First-principles data

compound  space group  system  method  remark  result
AlN  -  Cl on the N site (ClN), charge +1, spin 1/2, about Cs symmetry, nucleus: Cl with 4 Al at 2.28 to 2.46 Å, part of the defect, 2.46 Å from the atom with the most spin  r²SCAN on HSE06 geometries  -  quadrupole coupling eQVzz/h of ³⁵Cl 4.97 MHz; net spin on the atom (in its Voronoi cell) 0.001 electrons
m-phase HfO2 (P21/c) with a titanium content of 9.38% of all cations  -  fully relaxed, single Hf29Ti3O64 SQS  HSE06 on r²SCAN+rVV10 geometries  not checked against measurements  energy relative to the polar Pca21 phase -72.9 meV per formula unit
Ru(0001), with a quarter layer of O in hcp hollows (2×2)  -  C atom (in CH3; bonded to 3 H, and to Ru of the surface; one of 2 alike) of reacted InMe3 (split into CH3In (on Ru) and 2 × CH3 (on Ru)), coverage 0.99 per nm²  RPBE ΔSCF on r²SCAN+rVV10 geometries  not checked against measurements; other products may be lower  core-level C 1s binding-energy shift (relative to C bonded to 3 H and In in gaseous InMe3, after adding the adsorbate-free surface's work function) -1.64 eV
dissociative electron attachment to gas-phase W(C2H4)(CO)5 producing W(C2H4)(CO)4⁻ and CO  -  -  B2GP-PLYP-D3(BJ)//ωB97X-D3(BJ)  not checked against measurements  thermochemical threshold energy at 0 K -0.02 eV
InGaZnO4 in the amorphous phase  -  Zn atom (bonded to 4 O; 3.95 Å from the defect) at interstitial H (charge -1; as a hydroxyl; nearest metals Zn at 2.4 Å, Ga at 2.6 Å, In at 2.6 Å, In at 2.9 Å and Zn at 3.2 Å)  LAK on r²SCAN geometries  such values missed their lab check; a learned potential made the glass; it may ionize in a larger cell; metals trap two of the electrons, and in HSE06 such forms are almost never as stable as charge +1; includes a lasting rearrangement of the glass; the sign means little, as η is near 1  quadrupole coupling C_Q of ⁶⁷Zn 20.6 MHz
amorphous In-Ga-Zn-O (In:Ga:Zn = 4:1:1)  -  O atom (bonded to 3 In and 1 Zn; 3.38 Å from the defect) (the lower in coupling of 2 such) at interstitial H (charge +1; as a hydroxyl; nearest metals In at 2.3 Å, In at 2.6 Å, Zn at 2.6 Å, In at 2.6 Å and In at 2.8 Å)  LAK on r²SCAN geometries  such values missed their lab check; a learned potential made the glass  quadrupole coupling C_Q of ¹⁷O -2.04 MHz
HCOOH on CH3-passivated amorphous SiO2 with 4.1 Si-bound CH3 groups per square nanometre  -  coverage 0.69 per nm², reacted: C2H5O2 (with CH3 from the surface, on Si)  HSE06-D3//r²SCAN+rVV10  not checked against measurements; one small patch, and a learned potential made the glass; other products may be lower  reactive adsorption energy from the gas (negative if exothermic) -1.19 eV
amorphous In-Ga-Zn-O (In:Ga:Zn = 1:1:2)  -  Zn atom (neighbours O at 2.04, 2.09, 2.11, 2.12 and 2.17 Å; H at 1.75 Å; nearest metal In at 3.00 Å; 1.75 Å from the defect) at interstitial H (charge 0; as H on metal; nearest metals Zn at 1.7 Å, Zn at 2.3 Å, In at 2.7 Å, Ga at 2.7 Å and Zn at 3.0 Å)  DFT (r2SCAN)  a learned potential made the glass; the isotropic part lacks core polarization; this form is never the stable one in HSE06  isotropic ⁶⁷Zn hyperfine coupling -34.4 MHz; principal ⁶⁷Zn hyperfine value (smallest in size) -15.8 MHz; principal ⁶⁷Zn hyperfine value (middle in size) -39.9 MHz; principal ⁶⁷Zn hyperfine value (largest in size) -47.6 MHz
the reaction SiH3N(CH3)2* → SiH2N(CH3)2* + H* on Co/Si-terminated CoSi(100) precovered with 1.3 iPr-amd per nm²  -  1.56 nm² cell, iPr-amd: N,N'-diisopropylacetamidinate  harmonic transition-state theory on r²SCAN+rVV10//rev-vdW-DF2  the same calculation in rev-vdW-DF2 missed its lab check on clean surfaces' barriers; it may split as it lands; the slab's lower magnetic state isn't used; may be too fast, as any rise to the separated fragments isn't counted  log10 of the forward rate constant in s⁻¹ (200 °C) 12.6; log10 of the forward rate constant in s⁻¹ (300 °C) 12.7; log10 of the forward rate constant in s⁻¹ (400 °C) 12.8
acac ligand loss from Al(acac)Cl* to form AlCl* + acac* on the Al/Ni-terminated (110) surface of NiAl  -  acac: acetylacetonate  optB88-vdW//rev-vdW-DF2  this method puts whole depositions too far uphill  reaction energy (each species adsorbed separately) 1.08 eV
Ru2Si  Pnma  Ru on Si's site paired with interstitial Si, lowest such form found  PBEsol + dilute-defect thermodynamics with r²SCAN vibrations  not checked against measurements  log10 of the equilibrium concentration per lattice site at 400 °C (stoichiometric crystal) -24.4; log10 of the equilibrium concentration per lattice site at 400 °C (0.2 at.% excess Ru) -22.9; log10 of the equilibrium concentration per lattice site at 400 °C (0.2 at.% excess Si) -26.0
ZrCl4 adsorbed on freestanding graphene  -  coverage 0.77 × 10¹⁴ cm⁻², molecular state  r²SCAN+rVV10  -  deformation energy of the surface 0.00 eV; deformation energy of the adsorbate 0.00 eV; interaction energy of the deformed adsorbate and surface -0.43 eV; nonlocal dispersion term of the adsorption energy -0.29 eV; zero-point energy change on adsorption 0.01 eV; highest harmonic wavenumber of the adsorbate 423 cm-1
Re2Al  No. 139  Al-rich by 0.2 at.%  RPBE + dilute-defect thermodynamics  the same calculation in r2SCAN missed its lab check on diffusion in compounds; a lower path may exist  effective activation energy at 300 °C of diffusion by the Al antisite-vacancy pair, formation plus migration (along c) 5.15 eV; effective activation energy at 300 °C of diffusion by the divacancy, formation plus migration (along c) 9.62 eV; effective activation energy at 300 °C of diffusion by the Al interstitial, formation plus migration (along c) 7.34 eV; effective activation energy at 300 °C of diffusion by the Re interstitial, formation plus migration (along c) 8.88 eV
SnO2 (P42/mnm) doped on the Sn site at an atomic ratio Mo/(Mo + Sn) = 2.08% (5.7×10²⁰ cm⁻³)  -  periodic charge-neutral doping, pristine r2SCAN lattice constants, SOC not included  DFT (r2SCAN)  not checked against measurements; dopant states pin the Fermi level, so the carrier count is an estimate  computed mean energy of the majority-spin Mo d level in the gap (above the valence band edge) 1.27 eV; computed bottom of the majority-spin Mo d level in the gap (above the valence band edge) 1.26 eV; computed top of the majority-spin Mo d level in the gap (above the valence band edge) 1.27 eV; filling of the majority-spin Mo d level in the gap 100 %; share on Mo of the majority-spin Mo d level in the gap 76 %
gas-phase reaction V(NtBu)Me3 → V(NtBu)Me2 + Me  -  -  ωB97M-V//PBE0-D3(BJ)  -  bond dissociation enthalpy at 298 K 232.3 kJ/mol; Gibbs energy of reaction at 298 K and 1 bar 185 kJ/mol; Gibbs energy of reaction at 500 K and 1 bar 152 kJ/mol; Gibbs energy of reaction at 700 K and 1 bar 119 kJ/mol
interstitial hydrogen in amorphous indium gallium zinc oxide (In:Ga:Zn = 2:1:3)  -  per-site values, averaged  HSE06 (relaxed in HSE06)  a learned potential made the glass; not checked against measurements; only 10 of 28 sites gave a value; in r2SCAN it would probably ionise first at some sites; a larger cell would probably lower r2SCAN's barrier at most sites  lowest single-hop barrier (charge -1, from H on metal to a hydroxyl) 1.03 eV